Computed values

scalar-relativistic MP2 predicts that a two-atom system of uncharged Nb and Bi in free space (lowest electronic state found, spin-unrestricted) (remark: unlike r2SCAN's) has a N↑ − N↓ at 1.3 Å separation of 0.00, a N↑ − N↓ at 1.4 Å separation of 0.00, a N↑ − N↓ at 2 Å separation of 0.00, a N↑ − N↓ at 2.2 Å separation of 0.00 and a N↑ − N↓ at 2.4 Å separation of 0.00.

B3LYP-D4/C-PCM predicts that the second intermediate in the aqueous cleavage of the Si-N bond of Si(NH2)2F-NHSiH3 (a cluster model of silicon nitride) by acetic acid (3 further explicit waters, etchant at 1 mol/L, associative path; at this point: adduct) has a Si–N(leaving group) distance of 1.733 Å, a Si-O bond length (entering group) of 1.691 Å and an entering group–reaction centre–leaving group bond angle of 119 °.

r²SCAN+rVV10 gives NaCl-type ZnO with Cd substituting 50% of the cations (stress-free, one quasi-random Zn24Cd24O48 cell) (remark: an electronic state is unsure) an average volume per cation of 22.75 Å³.

r²SCAN molecular dynamics gives one impact of a neutral 25 eV Ar atom on clean Si(100) surface with the p(2×2) buckled-dimer reconstruction (incident along the normal, aimed at a point 0.1 Å from the highest Si atom, on a line that passes 0.10 Å from Si at the top and 1.82 Å from Si 1.4 Å below the top, slab at 0 K) (remark: not checked against measurements; one trajectory, not a mean) a final kinetic energy of the scattered Ar atom of 0.88 eV, an E_f/E_i of the scattered Ar of 3.5 %, an Ar reflection angle (from the surface normal) of 22 ° and a deflection angle of the reflected Ar from its incoming direction of 158 °.